First-principles data

Mg2HgZn2Te5 (space group R3m) (at 1 GPa) was studied in DFT-HSE06, where its volume per atom equals 31 A^3/atom. Ag3CuIn2 (space group Pm) was studied in DFT (LDA), where its volume per atom equals 17 A^3/atom. ZrZn2Ge (space group P4/mmm) was studied in DFT-PBEsol, where its volume per atom equals 16 A^3/atom. P4O2S2TeSe (space group Cm) was studied in r2SCAN+D3(BJ), where its volume per atom equals 19 A^3/atom. ScZnAlO4 (space group R3m) (+1.2% [0001] uniaxial strain) was studied in MACE-MPA-0 (machine-learned potential), where its volume per atom equals 11 A^3/atom. Within DFT-PBEsol, FePdCu2 (space group P4mm) (+1% [100] uniaxial strain) is found to have a volume per atom of 12 A^3/atom. Within DFT-PBEsol, Rb2AlGaSiGe (space group Cm) is found to have a volume per atom of 29 A^3/atom. Within rVV10, Bi2SSe2 (space group C2/m) is found to have a volume per atom of 30 A^3/atom. MgZr3N (space group Pmmm) was studied in DFT-r2SCAN, where its volume per atom equals 19 A^3/atom. Within DFT-PBEsol, BaAuSi2Ge (space group I4mm) is found to have a volume per atom of 21 A^3/atom. Within r2SCANh, Pb2CdSn2S5 (space group R-3m) (-1.5% biaxial strain in the (0001) plane) is found to have a volume per atom of 24 A^3/atom. Within PET-OMAD-S (machine-learned potential), Au2SiBi2 (space group P21/m) is found to have a volume per atom of 24 A^3/atom.